Calculated properties

Calculations on orthorhombic CsKAgF₅ in Pmmm with r2SCAN (remark: doubtful: the cell and its end members may not have kept one structure) yield a mixing energy relative to Cs₂AgF₅ and K₂AgF₅ in the P4/mmm structure of 1.145 meV per atom.